First-principles data

Ca$_3$Hf$_3$TaN$_8$ (space group R$\bar{3}$m) by r2SCAN meta-GGA -> mean net atomic charge of Ca from Bader analysis 1.47 e, mean net atomic charge of Hf from Bader analysis 2.39 e, mean net atomic charge of Ta from Bader analysis 2.54 e, mean net atomic charge of N from Bader analysis -1.77 e